First-principles data

## monoclinic intermetallic Ti4In9Hg (Pm), close pair
r²SCAN+SOC results
remark: doubtful: the average over energy may be far from the value at the Fermi level itself, and can even change the other way
density of states N(E) averaged over approximately E_F ± 0.4 eV: 0.675 states/eV per atom

## L11 PtCu, Mg_Cu, 1 in 16
DFT (r2SCAN) results
density of states N(E) averaged over approximately E_F ± 0.4 eV: 0.459 states/eV per atom

## cubic Ca3MgN (calcium magnesium nitride) (Pm-3m), Bi_Mg, 1 in 8
DFT-PBEsol results
density of states N(E) averaged over approximately E_F ± 0.4 eV: 0.672 states/eV per atom

## monoclinic Y2NiSi2 (yttrium nickel silicide) (C2/m)
DFT (r2SCAN) results
density of states N(E) averaged over approximately E_F ± 0.4 eV: 0.614 states/eV per atom

## Ni3InSnSe2 (R-3m), Te substituting for Se, 1 in 8
optPBE-vdW results
density of states N(E) averaged over approximately E_F ± 0.4 eV: 0.595 states/eV per atom

## orthorhombic HfMoO4 (hafnium molybdenum oxide) (Cmmm), V_Hf^{×}, 24-atom cell
DFT (r2SCAN) results
remark: doubtful: the average over energy may be far from the value at the Fermi level itself, and can even change the other way
density of states N(E) averaged over approximately E_F ± 0.4 eV: 0.137 states/eV per atom

## tetragonal intermetallic Nb14MoIn (P4/mmm), Ta_Nb (site 2 of 5), 1 in 28
r²SCAN-L results
density of states N(E) averaged over approximately E_F ± 0.4 eV: 1.101 states/eV per atom

## monoclinic Y3Pd2Si3 (yttrium palladium silicide) (P21/m), V_Pd^{×}, 32-atom cell
DFT (r2SCAN) results
density of states N(E) averaged over approximately E_F ± 0.4 eV: 0.392 states/eV per atom